Calculated properties

Q: What does HSE06 on r²SCAN geometries give for a hydroxyl's H at interstitial H (charge +1) in amorphous form of InGaZnO₄ (remark: such values missed their lab check, which had only other elements; a learned potential made the glass; some sites aren't minima in HSE06; some sites include a lasting rearrangement of the glass)?
A: The ²H C_Q magnitude (mean of the 11 sites on O bonded to 1 In and 2 Zn) is 0.238 MHz.